Computed values

1. ordered Ga0.5Al0.5P (space group R3m), -4.5% (0001) biaxial strain, out-of-plane dimension fixed: GFN1-xTB (tight binding) strain energy Es 42.04 meV per atom, average in-plane normal stress (+ tensile, − compressive) -7.317 GPa
2. Ba2TiTaO6 (space group P4/mmm), -3% (110) biaxial strain: DFT-PBEsol (remark: doubtful) strain energy Es 31.16 meV per atom
3. HfSiC2 (space group P3m1), +2.25% shear strain between [1-100] and [0001]: PET-OMat-S (machine-learned potential) strain energy Es 0.466 meV per atom, σ_shear 0.426 GPa
4. ordered Sb2S1.5Se0.5Te, nanosheet, uniaxially strained by +1% along a shortest lattice vector: DFT-PBEsol strain energy Es 0.570 meV per atom, 2D uniaxial stress σ (positive in tension) 0.653 N/m
5. HfZrPdPtSi2 (space group Pmc21), +0.8% (010) biaxial strain: CHGNet 0.3.0 (machine-learned potential) strain energy Es 0.526 meV per atom, average in-plane normal stress (+ tensile, − compressive) 0.655 GPa
6. Li4InVO6 (space group Cm), +0.5% biaxial strain in the (001) plane: DFT-PBEsol strain energy Es 0.091 meV per atom, average in-plane normal stress (+ tensile, − compressive) 0.416 GPa
7. cubic V3Si, +0.5% (111) biaxial strain: PET-MAD-S 1.6 (machine-learned potential) strain energy Es 0.573 meV per atom, average in-plane normal stress (+ tensile, − compressive) 1.478 GPa
8. tetragonal ZrAl3, +1% (001) biaxial strain: SevenNet-l3i5 (machine-learned potential) strain energy Es 1.687 meV per atom, average in-plane normal stress (+ tensile, − compressive) 1.483 GPa
9. GeSi3 (space group R3m), -3% biaxial strain in the (0001) plane: PET-OMat-S (machine-learned potential) strain energy Es 24.13 meV per atom, average in-plane normal stress (+ tensile, − compressive) -6.306 GPa
10. NbAs2 (space group C2/m), -0.5% uniaxial deformation along [100]: DFT-PBEsol strain energy Es 0.495 meV per atom, axial stress under uniaxial loading (tensile positive) -1.611 GPa
11. ordered PbSe0.25S0.25Te0.5 (space group P4/mmm), +4.5% shear deformation between [001] and [110]: GFN1-xTB (tight binding) strain energy Es 2.636 meV per atom, σ_shear 0.685 GPa
12. Bi2Te3 (space group R-3m), +1.5% (0001) biaxial strain, out-of-plane dimension fixed: PBE+D3(BJ) strain energy Es 3.732 meV per atom, average in-plane normal stress (+ tensile, − compressive) 1.288 GPa